## W2AlSi [P4mm]
DFT-r2SCAN results
colour CIELAB (L*): 76
colour CIELAB (a*): 1
colour CIELAB (b*): -1
colour CIELAB (C*): 2

## Ni4PdSe8 [C2/m]
DFT-r2SCAN results
colour CIELAB (L*): 81
colour CIELAB (a*): 1
colour CIELAB (b*): 5
colour CIELAB (C*): 5

## Mo-Ru-Al compound MoRu6Al5 [Immm]
DFT-r2SCAN results
colour CIELAB (L*): 76
colour CIELAB (a*): -2
colour CIELAB (b*): -3
colour CIELAB (C*): 4

## Nb-Rh-In compound Nb2Rh2In [P4/mbm]
DFT-r2SCAN results
colour CIELAB (L*): 80
colour CIELAB (a*): -1
colour CIELAB (b*): 3
colour CIELAB (C*): 3

## Sc-Zr-Zn compound Sc2ZrZn2 [P4/mbm]
DFT-r2SCAN results
colour CIELAB (L*): 76
colour CIELAB (a*): 4
colour CIELAB (b*): 10
colour CIELAB (C*): 11

## Y-Au-Ga compound Y2AuGa8 [P4/mmm]
DFT-r2SCAN results
colour CIELAB (L*): 86
colour CIELAB (a*): -1
colour CIELAB (b*): 0.00
colour CIELAB (C*): 1

## Sr-Ru-Zn-Ga compound SrRuZn2Ga [P4/mmm]
DFT-r2SCAN results
colour CIELAB (L*): 66
colour CIELAB (a*): -5
colour CIELAB (b*): -5
colour CIELAB (C*): 7

## dysprosium rhodium silicide Dy2Rh3Si5 [C2/c]
DFT-r2SCAN results
colour CIELAB (L*): 72
colour CIELAB (a*): 0.00
colour CIELAB (b*): 3
colour CIELAB (C*): 3

## Ru-Hf-Al compound Ru2HfAl [P4/mmm]
DFT-r2SCAN results
colour CIELAB (L*): 69
colour CIELAB (a*): -2
colour CIELAB (b*): -4
colour CIELAB (C*): 5

## Rh-Pt-Cu compound RhPt2Cu [I4/mmm]
DFT-r2SCAN results
colour CIELAB (L*): 89
colour CIELAB (a*): 0.00
colour CIELAB (b*): 3
colour CIELAB (C*): 3

## Sc3Ni20P6 [Fm-3m]
DFT-r2SCAN results
colour CIELAB (L*): 77
colour CIELAB (a*): 0.00
colour CIELAB (b*): 0.00
colour CIELAB (C*): 0.00

## As1 Si3 Te4 Y8 [R-3m]
r2SCAN+rVV10 results
colour CIELAB (L*): 66
colour CIELAB (a*): 2
colour CIELAB (b*): 4
colour CIELAB (C*): 4